Calculated properties

| formula | space group | system | method | remark | result |
|---|---|---|---|---|---|
| Cs2Te3 | Cmc21 | (110) surface, 20.6 Å film | DFT-r2SCAN | - | calculated band gap 0.93 eV |
| SrY₄Rh₅ | P4/mmm, tetragonal | - | DFT-r2SCAN | - | a 3.446 Å; cell parameter along the c axis 17.32 Å; density ρ 7.729 g/cm3; average distance from each atom to its closest neighbor 2.937 Å; shortest interatomic contact 2.860 Å |
| Mn2Ge | P-62m | - | DFT-r2SCAN | - | net magnetization 2.09 μ_B/atom |
| NiO₂ | - | substitutional sulfur impurity at the oxygen site in a sheet, site fraction 1/24 | DFT-HSE06 | - | calculated largest spacing between adjacent energy levels near the Fermi level 2.845 eV; calculated highest occupied to lowest unoccupied eigenvalue gap 2.845 eV |
| CaZn₂GaAl | I4̄m2, tetragonal | substitutional indium impurity at the zinc site, site fraction 1/10 | BEEF-vdW | - | N(E) within ~0.4 eV of EF 0.329 states/eV per atom |
| MgTiZn₂ (110) | Fm3̄m, cubic | 11.1-Å-thick slab | DFT-r2SCAN | - | calculated band gap 0.00 eV |
| Y2RhAl4Ge2 | I4/mmm | - | r2SCAN+SOC | doubtful: it includes the strain energy of another functional's geometry | E_form -0.84 eV/atom |
| ordered Ge₀.₇₅Si₀.₂₅ | R3̄, rhombohedral | neutral germanium self-interstitial, simulation box of 64 atoms | DFT-r2SCAN | doubtful: the cell, or its vacuum, may be too small for this result | largest atomic shift in the host crystal 0.562 Å |